First-principles data

Task: estimate the HSE06 ΔSCF result for a Si atom (bonded to 3 Si at 2.35 to 2.40 Å; 0.0 Å from the defect's centre; 0.4 Å into the Si from the Si/SiO2 interface at the channel's upper face) at a Si dangling bond (backed by three Si) (charge -1; 0.4 Å into the Si from the Si/SiO2 interface at the channel's upper face) in a stack of La-doped HfO2/SiO2/Si(001) (remark: atoms' shifts narrowly missed their lab check; one small model of the interface; the frozen core made Si's shifts 12% too large in test molecules).
Answer: Si 2p binding energy shift with respect to the average in the interior of defect-free silicon -1.41 eV

Q: What does HSE06 ΔSCF give for a Si atom (bonded to 1 H at 1.50 Å, 1 N at 1.75 Å and 2 Si at 2.33 to 2.35 Å; bonded to the added H; 1.3 Å into the Si from the interface) at a regular Si-Si bond with added 2 H (charge 0; 1.3 Å into the Si from the interface) in a stack of nitrided SiO2 on Si(001) (remark: atoms' shifts narrowly missed their lab check; one small model of the interface; the frozen core made Si's shifts 12% too large in test molecules)?
A: The Si 2p binding energy shift with respect to the average in the interior of defect-free silicon is 0.81 eV.

Task: estimate the HSE06 ΔSCF result for a Si atom (bonded to 3 O at 1.62 to 1.64 Å and 1 Si at 2.54 Å; 1.4 Å from the defect's centre; 2.2 Å into the amorphous SiO2 from the interface) at an O vacancy (charge 0; 0.9 Å into the amorphous SiO2 from the interface) in a stack of SiO2/strained-Si0.75Ge0.25(110) (in-plane lattice constant of Si) (remark: atoms' shifts narrowly missed their lab check; one small model of the interface; the frozen core made Si's shifts 12% too large in test molecules; includes this model's interface dipole).
Answer: Si 2p binding energy minus its average over interior sites of the Si0.75Ge0.25 without the defect 2.85 eV

Task: estimate the PBEsol ΔSCF on r2SCAN geometries result for the Sb_{Si}–Al_{Si} complex in diamond cubic silicon [Fd-3m] (charge 0, atom: Si with 3 Si at 2.34 Å and 1 Al at 2.40 Å, 2.4 Å from the defect) (remark: such values missed their lab check; one k-point can split like atoms by about 0.3 eV; the frozen core may make Si's shifts 10 to 20% too large).
Answer: Si 2p core-level shift relative to the perfect crystal -0.49 eV

Q: What does r2SCAN ΔSCF on HSE06 geometries give for a Si atom (bonded to 4 O at 1.62 to 1.64 Å; 5.3 Å into the amorphous SiO2 from the interface) in a stack of orthorhombic-phase (100) HfO2 on top of a-SiO2 (remark: atoms' shifts narrowly missed their lab check; one small model of the interface; the frozen core made Si's shifts 12% too large in test molecules)?
A: The Si 2p CLS vs. mean BE inside a-SiO2 is 0.10 eV.

Q: What does HSE06 ΔSCF on r2SCAN geometries give for N on C's site next to a vacancy of C in 4H-SiC [P63mc] (4H polytype, charge -1, on the C site with 4 Si at 1.89 Å and the C site with 4 Si at 1.88 to 1.90 Å, atom: Si with 2 C at 2.15 to 2.16 Å, 3 Si at 2.32 to 2.42 Å and 1 N at 2.67 Å, 1.1 Å from the defect) (remark: such values missed their lab check; the frozen core may make Si's shifts 10 to 20% too large)?
A: The Si 2p XPS chemical shift vs. the equivalent site in the defect-free crystal is -1.28 eV and the ΔEB(Si 2p) relative to the perfect-crystal Si site average is -1.26 eV.

Q: What does PBEsol ΔSCF on r2SCAN geometries give for O on N's site next to P on Si's site in β-Si3N4 [P63/m] (charge 0, on the N site with 3 Si at 1.73 Å, atom: Si with 1 O at 1.64 Å and 3 N at 1.73 Å, 1.6 Å from the defect) (remark: such values missed their lab check; the frozen core may make Si's shifts 10 to 20% too large)?
A: The Si 2p core-level shift relative to the perfect crystal is 0.25 eV.

Task: estimate the PBEsol ΔSCF on HSE06 geometries result for a Si atom (bonded to 1 H at 1.79 Å and 3 C at 1.84 to 1.85 Å; bonded to the added H; 5.9 Å into the 4H-SiC from the interface at the Si face (0001) of 4H-SiC) at interstitial H (charge +1; 4.5 Å into the 4H-SiC from the interface at the Si face (0001) of 4H-SiC) in a stack of nitrided SiO2 on the (0001) and (000-1) faces of 4H-SiC (remark: atoms' shifts narrowly missed their lab check; one small model of the interface; the frozen core made Si's shifts 12% too large in test molecules).
Answer: shift in the silicon 2p core-electron binding energy from its mean inside the pristine 4H-SiC 0.99 eV, initial-state contribution to the Si 2p core-level shift relative to the mean line position inside defect-free 4H-SiC 1.06 eV and screening contribution to the Si 2p binding-energy shift, referenced to the average peak position inside the 4H-SiC without the defect -0.07 eV